Simulation summary

Ge on the Bi site in anti-K2NiF4-type Ca4Bi2O (sublattice concentration 1/10) was studied in DFT-r2SCAN (remark: doubtful), where its substitution energy equals 1.56 eV.